Calculated properties

According to rMS-RPBEl, Pb3Sn2STe4 (C2/m) (remark: doubtful: it includes the strain energy of another functional's geometry) has a formation energy per atom of -0.32 eV/atom.

At the PBEsol level, Cd3Mg3S4Se2 (P3m1) (under biaxial strain of +1.5% in the (0001) plane) shows a cell volume per atom of 25.2 Å³/atom.